cadmium telluride CdTe | r2SCAN+D4 | K0 42 GPa [expt.: bulk modulus = 42 GPa (zincblende)]
monoclinic indium gallium yttrium nitride In4GaYN6 [Cm, No. 8] | PET-MAD-S 1.6 (machine-learned potential) | K0 137 GPa
monoclinic hafnium tantalum selenide HfTaSe4 [P2/m, No. 10] | PBE+D3(BJ) | K0 42 GPa
tetragonal tantalum vanadium sulfide TaVS8 [P422, No. 89] | PET-OMat-S (machine-learned potential) | K0 66 GPa
tetragonal mercury zinc selenide Hg2ZnSe3 [I-4m2, No. 119] | Stillinger-Weber (force field) | K0 56 GPa
rhombohedral C1 Ge1 [R-3m, No. 166] | GFN1-xTB (tight binding) | K0 146 GPa
rhombohedral As3 Cd6 P1 [R-3m, No. 166] | PET-OMAD-S (machine-learned potential) | K0 59 GPa
cubic Pd-In compound Pd3In [Pm-3m, No. 221] | DFT (r2SCAN) | K0 160 GPa
AlB2-type ThAl2 | DFT (PBEsol) | K0 92 GPa
monoclinic niobium molybdenum arsenide NbMo3As4 [Pm, No. 6] | PET-MAD-S 1.6 (machine-learned potential) | K0 146 GPa
cubic copper selenide Cu2Se [Pn-3m, No. 224] | revPBE (remark: doubtful) | K0 43 GPa
Ta2NbP3 [Amm2] | SevenNet-0 (machine-learned potential) | K0 176 GPa
Na3Cl2Br [P-6m2] | SevenNet-0 (machine-learned potential) | K0 21 GPa
tetragonal Ge4 S1 Se3 [P4/mmm, No. 123] | PET-OMAD-S (machine-learned potential) | K0 64 GPa
Al2InN3 [Immm] | DFT (PBEsol) | K0 225 GPa
HfN [P63/mmc] | DFT (LDA) | K0 303 GPa [expt.: HfN (Fm-3m): bulk modulus = 260 GPa]
cubic As4 Ge3 [P-43m, No. 215] | DFT (LDA) | K0 56 GPa
cubic scandium indium nitride ScInN2 [Fd-3m, No. 227] | MACE-MPA-0+D3(BJ) (machine-learned potential) | K0 186 GPa
orthorhombic niobium ruthenium oxide NbRu3O8 [Cmmm, No. 65] | SevenNet-l3i5 (machine-learned potential) | K0 250 GPa
trigonal ruthenium nickel germanide RuNi2Ge6 [P-3m1, No. 164] | DFT (LDA) | K0 135 GPa
hexagonal Cr-Mn-Pt compound Cr3Mn3Pt2 [P-6m2, No. 187] | MACE-MPA-0 (machine-learned potential) | K0 97 GPa
monoclinic ruthenium iridium oxide Ru3IrO8 [C2/m, No. 12] | MACE-MPA-0 (machine-learned potential) | K0 239 GPa
tetragonal Pt-Cu-Al compound PtCu2Al3 [P4/mmm, No. 123] | PET-OMat-S (machine-learned potential) | K0 133 GPa
B2 ScRh [Pm-3m, No. 221] | DFT (LDA) | K0 167 GPa